Calculated properties

According to hybrid DFT (HSE06), carbon incorporated on the aluminum sublattice complexed with calcium incorporated on the aluminum sublattice in α-aluminum(III) oxide (No. 167) (charge -1, spin 1/2, about C1 symmetry, nucleus: O with 1 C at 1.35 Å and 2 Al at 1.89 to 2.08 Å, 1.35 Å from the atom with the most spin) has a net p spin on the atom (in its PAW sphere) of 0.042 electrons.
At the hybrid DFT (HSE06) level, iron incorporated on the magnesium sublattice in rock-salt magnesium monoxide (charge 0, spin 2, about C2h symmetry, nucleus: O with 5 Mg at 2.10 to 2.12 Å and 1 Fe at 2.12 Å, 2.12 Å from the atom with the most spin, mean of 2 alike) shows a net p spin on the atom (in its PAW sphere) of 0.040 electrons.
According to hybrid DFT (HSE06), carbon incorporated on the oxygen sublattice complexed with fluorine incorporated on the oxygen sublattice in hafnium zirconate (No. 7) (polar orthorhombic phase, Hf and Zr in alternate (001) planes, charge -2, spin 1/2, on the O site with 1 Hf and 2 Zr at a mean 2.11 Å and the O site with 2 Hf and 2 Zr at a mean 2.19 Å, about C1 symmetry, nucleus: O with 2 Zr at 2.01 to 2.20 Å and 1 Hf at 2.08 Å, 2.2 Å from the atom with the most spin) has a net p spin on the atom (in its PAW sphere) of 0.012 electrons.
At the hybrid DFT (HSE06) level, Mn on Ga's site next to interstitial Be in wurtzite GaN (P63mc) (charge +1, spin 5/2, about Cs symmetry, nucleus: N with 1 Be at 1.66 Å, 3 Ga at 1.98 to 2.06 Å and 1 Mn at 2.18 Å, 2.18 Å from the atom with the most spin, mean of 2 alike) shows a net p spin on the atom (in its PAW sphere) of 0.025 electrons.
According to hybrid DFT (HSE06), Al on Si's site next to Ti on Hf's site in HfSiO4 (I41/amd) (charge +2, spin 3/2, about C1 symmetry, nucleus: O with 1 Si at 1.63 Å, 1 Hf at 2.27 Å and 1 Ti at 2.30 Å, 4.04 Å from the atom with the most spin) has a net p spin on the atom (in its PAW sphere) of 0.301 electrons.
At the hybrid DFT (HSE06) level, nitrogen incorporated on the oxygen sublattice complexed with silicon incorporated on the yttrium sublattice in cubic yttrium sesquioxide (charge +3, spin 1/2, on the Y site with 6 O at a mean 2.28 Å, about C1 symmetry, nucleus: N with 1 O at 1.38 Å, 1 Si at 1.81 Å and 1 Y at 2.48 Å, part of the defect and with the most spin) shows a net p spin on the atom (in its PAW sphere) of 0.494 electrons.
According to hybrid DFT (HSE06), Au on In's site in bixbyite In2O3 (Ia-3) (charge +1, spin 1/2, on the In site with 6 O at a mean 2.18 Å, about Ci symmetry, nucleus: O with 1 Au at 2.03 Å and 3 In at 2.22 to 2.27 Å, 2.03 Å from the atom with the most spin, mean of 4 alike) (remark: this charge is never the stable one) has a net p spin on the atom (in its PAW sphere) of 0.021 electrons.
At the hybrid DFT (HSE06) level, tantalum incorporated on the zirconium sublattice complexed with yttrium incorporated on the zirconium sublattice in m-zirconium(IV) oxide (charge +1, spin 1/2, about C1 symmetry, nucleus: O with 3 Zr at 2.06 to 2.16 Å, 2.69 Å from the atom with the most spin) shows a net p spin on the atom (in its PAW sphere) of 0.023 electrons.
At the hybrid DFT (HSE06) level, Be on B's site in h-BN (P63/mmc) (at the measured lattice, charge 0, spin 1/2, about C2v symmetry, nucleus: N with 3 B at 1.44 to 1.45 Å, 2.45 Å from the atom with the most spin, mean of 2 alike) shows a net p spin on the atom (in its PAW sphere) of 0.035 electrons.
At the hybrid DFT (HSE06) level, sulfur incorporated on the nitrogen sublattice complexed with a vacancy on the aluminum sublattice in wurtzite aluminium nitride (charge +1, spin 3/2, about Cs symmetry, nucleus: N with 4 Al at 1.89 Å, 2.87 Å from the atom with the most spin, mean of 2 alike) (remark: the ground state is unsure) shows a net p spin on the atom (in its PAW sphere) of 0.029 electrons.
At the hybrid DFT (HSE06) level, copper incorporated on the zinc sublattice complexed with nitrogen incorporated on the oxygen sublattice in wurtzite zinc monoxide (charge +3, spin 1/2, about Cs symmetry, nucleus: O with 1 Cu at 1.81 Å and 3 Zn at 1.96 to 2.02 Å, 2.84 Å from the atom with the most spin, mean of 2 alike) (remark: may be spin-contaminated) shows a net p spin on the atom (in its PAW sphere) of -0.039 electrons.
At the hybrid DFT (HSE06) level, titanium incorporated on the hafnium sublattice complexed with zirconium incorporated on the hafnium sublattice in ferroelectric orthorhombic hafnium(IV) oxide (charge +1, spin 1/2, about C1 symmetry, nucleus: O with 1 Ti at 1.88 Å, 1 Hf at 2.22 Å and 1 Zr at 2.51 Å, 2.3 Å from the atom with the most spin) (remark: a lower, rearranged state exists; the electron may be partly the host's own) shows a net p spin on the atom (in its PAW sphere) of 0.290 electrons.
At the hybrid DFT (HSE06) level, arsenic incorporated on the silicon sublattice complexed with beryllium incorporated on the silicon sublattice in 4H-carborundum (4H polytype, charge 0, spin 1/2, on the hexagonal site of Si and the quasi-cubic site of Si, about C1 symmetry, nucleus: Be with 3 C at 1.81 to 1.84 Å, part of the defect, 2.26 Å from the atom with the most spin) shows a net p spin on the atom (in its PAW sphere) of 0.022 electrons.
According to hybrid DFT (HSE06), calcium incorporated on the gallium sublattice in beta-gallium sesquioxide (No. 12) (charge 0, spin 1/2, on the Ga site with 6 O at a mean 2.00 Å, about C1 symmetry, nucleus: O with 3 Ga at 1.86 to 1.95 Å, 2.77 Å from the atom with the most spin) has a net p spin on the atom (in its PAW sphere) of 0.034 electrons.
According to hybrid DFT (HSE06), O on N's site next to Si on N's site in beta-Si3N4 (P63/m) (charge -1, spin 1/2, on the N site with 3 Si at a mean 1.74 Å and the N site with 3 Si at a mean 1.74 Å, about C1 symmetry, nucleus: O with 2 Si at 1.59 to 1.66 Å, part of the defect, 2.54 Å from the atom with the most spin) has a net p spin on the atom (in its PAW sphere) of 0.034 electrons.
According to hybrid DFT (HSE06), titanium incorporated on the germanium sublattice in alpha-quartz germanium(IV) oxide (No. 152) (charge +1, spin 1/2, about C1 symmetry, nucleus: O with 1 Ge at 1.76 Å and 1 Ti at 1.76 Å, 2.88 Å from the atom with the most spin) (remark: a lower, rearranged state exists) has a net p spin on the atom (in its PAW sphere) of 0.025 electrons.
According to hybrid DFT (HSE06), nickel incorporated on the titanium sublattice in anatase titanium(IV) oxide (charge +1, spin 1/2, about Cs symmetry, nucleus: O with 1 Ni at 1.88 Å and 2 Ti at 1.96 to 1.99 Å, 2.6 Å from the atom with the most spin, mean of 2 alike) (remark: a lower, rearranged state exists) has a net p spin on the atom (in its PAW sphere) of 0.027 electrons.
According to hybrid DFT (HSE06), Si on La's site next to interstitial O in hexagonal La2O3 (P-3m1) (charge +2, spin 1/2, about Cs symmetry, nucleus: O with 1 O at 1.32 Å and 5 La at 2.58 to 3.20 Å, 1.32 Å from the atom with the most spin) has a net p spin on the atom (in its PAW sphere) of 0.293 electrons.
According to hybrid DFT (HSE06), technetium incorporated on the tin sublattice in rutile tin(IV) oxide (charge +1, spin 1, about C2h symmetry, nucleus: O with 1 Tc at 1.99 Å and 2 Sn at 2.09 to 2.10 Å, 1.99 Å from the atom with the most spin, mean of 2 alike) has a net p spin on the atom (in its PAW sphere) of 0.046 electrons.
At the hybrid DFT (HSE06) level, silver incorporated on the silicon sublattice in quartz (silicon(IV) oxide) (No. 154) (charge +1, spin 1, about C1 symmetry, nucleus: O with 2 Si at 1.60 to 1.62 Å, 5.35 Å from the atom with the most spin) (remark: a lower, rearranged state exists; may be spin-contaminated) shows a net p spin on the atom (in its PAW sphere) of 0.052 electrons.